## Ca2AgSn (Fm-3m)
r2SCAN results
density: 4.787 g/cm3
⟨dNN⟩: 3.257 Å
length of lattice vector a: 7.522 Å
average Ca-site bond length (8 nearest neighbors): 3.257 Å

## TaW2N3 (P4/mmm)
PBEsol results
density: 13.95 g/cm3
⟨dNN⟩: 2.055 Å
length of lattice vector a: 4.145 Å
c: 4.091 Å
average W-site bond length (4 nearest neighbors): 2.059 Å

## Pt7Zn (Fm-3m)
r2SCAN results
density: 19.76 g/cm3
⟨dNN⟩: 2.770 Å
length of lattice vector a: 7.835 Å
average Zn-site bond length (12 nearest neighbors): 2.770 Å

## VRuIrGa (F-43m)
r2SCAN results
density: 12.60 g/cm3
⟨dNN⟩: 2.607 Å
length of lattice vector a: 6.020 Å
average V-site bond length (8 nearest neighbors): 2.607 Å

## Rb2CaF4 (I4/mmm)
r2SCAN results
density: 3.476 g/cm3
⟨dNN⟩: 2.363 Å
length of lattice vector a: 4.418 Å
c: 14.05 Å
average Ca-site bond length (6 nearest neighbors): 2.220 Å

## Ti2Rh4SiGe (Cmmm)
r2SCAN results
density: 9.123 g/cm3
⟨dNN⟩: 2.650 Å
length of lattice vector a: 5.580 Å
b: 7.104 Å
c: 5.584 Å
mean nearest-neighbour (NN) distance of silicon for a coordination number of 12: 2.694 Å

## GaTaSe4 (P2/c)
PBEsol results
density: 6.568 g/cm3
⟨dNN⟩: 2.438 Å
length of lattice vector a: 5.981 Å
b: 7.586 Å
c: 6.451 Å
β (conventional cell): 101.8 degrees

## ordered ZnSe0.4Te0.6 (I-4m2)
r2SCAN results
density: 5.506 g/cm3
⟨dNN⟩: 2.548 Å
length of lattice vector a: 4.208 Å
c: 29.56 Å
average Zn-site bond length (4 nearest neighbors): 2.573 Å

## NbMoRhAl5 (Pmm2)
r2SCAN results
density: 5.848 g/cm3
⟨dNN⟩: 2.647 Å
length of lattice vector a: 3.673 Å
b: 3.791 Å
c: 8.701 Å
average Rh-site bond length (12 nearest neighbors): 2.759 Å

## Ti3S4Se2 (P3m1)
r²SCAN+rVV10 results
density: 3.924 g/cm3
⟨dNN⟩: 2.446 Å
length of lattice vector a: 3.449 Å
c: 17.65 Å
average Ti-site bond length (6 nearest neighbors): 2.463 Å

## CsZnP (P6_3/mmc)
r2SCAN results
density: 4.481 g/cm3
⟨dNN⟩: 2.830 Å
length of lattice vector a: 4.096 Å
c: 11.70 Å
average Cs-site bond length (12 nearest neighbors): 3.760 Å

## TaMn2 (I4/mmm)
r2SCAN results
density: 12.31 g/cm3
⟨dNN⟩: 2.550 Å
length of lattice vector a: 2.982 Å
c: 8.821 Å
average Ta-site bond length (8 nearest neighbors): 2.592 Å

## Pd5SiAs (P4/mmm)
PBEsol results
density: 10.12 g/cm3
⟨dNN⟩: 2.554 Å
length of lattice vector a: 3.902 Å
c: 6.845 Å
average distance from the Pd site to the atoms in its nearest-neighbour shell: 2.692 Å

## Ba2SnNbO6 (Fm-3m)
r2SCAN results
density: 6.469 g/cm3
⟨dNN⟩: 2.214 Å
length of lattice vector a: 8.424 Å
average Nb-site bond length (6 nearest neighbors): 1.995 Å

## ZnAl2Se4 (I-4)
r2SCAN results
density: 4.276 g/cm3
⟨dNN⟩: 2.408 Å
length of lattice vector a: 5.571 Å
c: 10.89 Å
smallest separation between any zinc atom and another atom: 2.469 Å
experiment: density = 4.37 g/cm³ (chalcopyrite type), a = 5.5, c = 10.9 Å

## ZnIn4P4Se (R3m)
r2SCAN results
density: 4.782 g/cm3
⟨dNN⟩: 2.497 Å
length of lattice vector a: 4.154 Å
c: 50.71 Å
average Zn-site bond length (4 nearest neighbors): 2.490 Å